DFT results

In the lab, unstrained CdSiP2 (chalcopyrite, I-42d) shows a hole mass of 0.7 m_e. When CdSiP2 (I-42d, no. 122) (+0.75% biaxial strain in the (001) plane) is calculated with TASK, the hole effective mass (harmonic mean over directions) is 0.318 m0.
When CsBrCl2 (P6_3/mmc, no. 194) (+3% biaxial strain in the (0001) plane, other dimensions held) is calculated with PBE0, the theoretical smallest direct gap is 4.697 eV.
When V5Ir (Cmmm, no. 65) is calculated with DFT-PBEsol, the average volume per atom is 13.1 Å3/atom.
We ran PET-MAD-S 1.6 (machine-learned potential) on Na2ScAsSe2S2 (P2/m, no. 10) and found that its average volume per atom is 21.8 Å3/atom.